{"formula": "Sr3CaMn2O8", "sg": "P4mm", "xc": "DFT (r2SCAN)", "largest local magnetic moment (spin contribution) [Bohr magnetons]": 2.770}